DFT results

When BaErAgSe3 (Cmcm) is calculated with r2SCAN+rVV10 (remark: without LO-TO splitting), the highest-frequency Γ mode without LO–TO splitting is 185 cm⁻¹. We ran r2SCAN on β-gallium oxide hydroxide (temperature: 600 K) and found that its wavenumber below which vibrational modes carry 50% of the heat current is 104 cm⁻¹ and its wavenumber below which vibrational modes carry 90% of the heat current is 321 cm⁻¹. We ran HSE06+SOC on holes in SeS (C2) and found that its S (300 K, doping 1e+18 cm⁻³) is 556 uV/K, its S (300 K, doping 1e+19 cm⁻³) is 359 uV/K, its S (300 K, doping 1e+20 cm⁻³) is 174 uV/K and its S (300 K, doping 1e+21 cm⁻³) is 56 uV/K. We ran r2SCAN+rVV10 on Cu2GaAlTe4 (I-4) and found that its E_above_hull is 1 meV per atom, its cohesive energy Ec is 3.49 eV per atom, its mass per unit volume is 5.65 g/cm^3 and its SOC-corrected formation energy is -0.349 eV per atom. When Fe13Ge3 (Pm-3m) is calculated with r2SCAN, the maximum phonon frequency is 302 cm⁻¹, the average phonon wavenumber is 200 cm⁻¹, the Debye temperature ΘD based on the mean phonon frequency ⟨ω⟩ is 385 K, the largest phonon band gap is 0 cm⁻¹, the zero-point energy is 37.3 meV per atom and the cv at 298 K is 0.388 J/(g K). When PdS2 (C2/m) is calculated with r2SCAN+SOC (remark: The undoped crystal's own electrons and holes change the coefficient by 10 μV/K or more up to 10¹⁹ per cm³ at 300 K, up to 10²⁰ at 600 K and up to 10²⁰ at 900 K, and the second set's often at heavier doping and lower temperature too. Those values, of which some even have their sign reversed, hang on the gap, and on giving electrons and holes the same relaxation time. r2SCAN usually makes a gap too narrow. HSE06 gives these bands a gap of 0.84 eV), the intrinsic σ/τ at 300 K is 0.14 ×10¹⁸ per Ω m s, the intrinsic σ/τ at 600 K is 2.1 ×10¹⁸ per Ω m s and the intrinsic σ/τ at 900 K is 6.6 ×10¹⁸ per Ω m s. We ran r2SCAN on gallium orthotantalate (GaTaO4) (C2/m) and found that its root-mean-square displacement of Ga along one axis at 0 K is 0.037 Å, its root-mean-square displacement of Ta along one axis at 0 K is 0.027 Å and its root-mean-square displacement of O along one axis at 0 K is 0.056 Å. We ran r2SCAN on BaSr2In6O12 (P-6) and found that its mean on-site force constant Φii of Ba is 94 N/m, its mean on-site force constant Φii of Sr is 161 N/m, its mean on-site force constant Φii of In is 245 N/m and its mean on-site force constant Φii of O is 156 N/m.